grain boundary diffusion of In along the Σ5 (210)[001] symmetric tilt grain boundary in fcc Ir; r2SCAN (remark: this method missed its lab check); energy of the substitutional In above the most stable state of In there: 0.00 eV; energy of the pair of substitutional In and a vacancy on Ir sites above the most stable state of In there: 0.42 eV; energy of the In interstitial or interstitialcy above the most stable state of In there: 1.92 eV